{"compound": "Ni migration along the Σ5 (310)[001] symmetric tilt grain boundary in fcc Cu", "method": "DFT (r2SCAN)", "remark": "this method missed its lab check", "activation energy including any defect formation (along [001]) [eV]": 0.77, "activation energy including any defect formation (along [1-30]) [eV]": 1.17, "activation energy in the easiest direction minus the bulk's [eV]": -1.51, "activation energy in the easiest direction minus the bulk's, plus the segregation energy [eV]": -1.51}